monoclinic C$_{5}$H$_{6}$ClN$_{3}$O [P2$_{1}$/c] | r²SCAN+rVV10 shifted to the HSE06 gap | refractive index at long wavelengths 1.76 | electronic permittivity 3.09 | refractive index at 589 nm 1.80 | birefringence at long wavelengths 0.319 | birefringence at 589 nm 0.350 | Abbe number 25